Calculated properties

compound & space group & system & functional & S (600 K, doping 1e+18 cm⁻³) [μV/K] & S (600 K, doping 1e+19 cm⁻³) [μV/K] & S (600 K, doping 1e+20 cm⁻³) [μV/K] & S (600 K, doping 1e+21 cm⁻³) [μV/K] \\
\hline
monoclinic Ga2S3 & Cc & electrons & r²SCAN with spin–orbit coupling & -439 & -250 & -130 & -70 \\